Crystal, Symmetry, Theory, ω_p [eV], Root mean square (RMS) electron velocity on the Fermi surface [×10⁵ m/s], Product of resistivity and mean free path [×10⁻¹⁶ Ω m²], Smallest principal plasma frequency [eV], Maximum plasma frequency [eV], Resistivity scaling figure of merit ρλ for the best axis [×10⁻¹⁶ Ω m²]
tetragonal Ge1 Ir2 Y5, "I4/mcm, tetragonal", r2SCAN meta-GGA, 2.39, 2.41, 22.8, 2.36, 2.44, 20.6
Ni5ZnB2, Immm, r2SCAN meta-GGA, 4.19, 4.36, 13.6, 3.30, 4.76, 10.5
hexagonal Al1 B6 Nb2, "P6/mmm, hexagonal", r2SCAN meta-GGA, 5.66, 6.26, 10.5, 4.95, 5.98, 9.19
orthorhombic La1 N4 Ta2, "Cmcm, orthorhombic", r2SCAN meta-GGA, 2.88, 4.55, 30.0, 1.35, 4.37, 14.8
tetragonal Mg1 Pd2 Zr2, "P4/mbm, tetragonal", r2SCAN meta-GGA, 3.22, 3.62, 18.6, 2.78, 3.97, 13.5
Pd3PtAl3Ge, R3, r2SCAN meta-GGA, 4.38, 7.05, 19.2, 4.28, 4.58, 17.5
Ni5ZnGa4, P4/mmm, r2SCAN meta-GGA, 6.33, 6.38, 8.03, 5.98, 6.50, 7.51
monoclinic Co1 Sn1, "C2/m, monoclinic", r2SCAN meta-GGA, 2.29, 2.77, 28.4, 1.80, 2.74, 21.7
orthorhombic Cu1 La2 N1, "Cmcm, orthorhombic", r2SCAN meta-GGA, 3.56, 4.71, 18.8, 1.78, 4.88, 10.1
Ti6MnSb2, P-62m, r2SCAN meta-GGA, 1.91, 1.89, 27.7, 0.99, 3.00, 11.7
orthorhombic Ag2 Ca5 Pt2, "Cmce, orthorhombic", r2SCAN meta-GGA, 3.06, 4.20, 24.6, 2.83, 3.22, 21.5
tetragonal Ni1 Sc2 Si2, "P4/mbm, tetragonal", r2SCAN meta-GGA, 2.22, 2.70, 28.2, 2.00, 2.61, 20.7